Simulation summary

With r2SCAN, we obtain for an O vacancy with added H near the interface of amorphous HfO2 on amorphous SiO2 (0.3 Å into the amorphous HfO2 from interface 1) (remark: one site in one model; a metastable level in HSE06; its depth differs with its charge; the same calculation in HSE06 missed its lab check) a transition level above valence band of amorphous HfO2 (0/-1) of 2.47 eV. Calculations on near-interfacial V_O in an amorphous HfO2/Al2O3 bilayer, both layers amorphous (z = 1.9 Å into a-Al2O3 (z = 0 at interface 2), bonding neighbors: 3 Al, 1 Hf) with HISS (remark: one site in one model; a metastable level in HSE06; not converged with the cell's size; the same calculation in HSE06 missed its lab check) yield a transition level above valence band of amorphous HfO2 (+1/0) of 3.65 eV.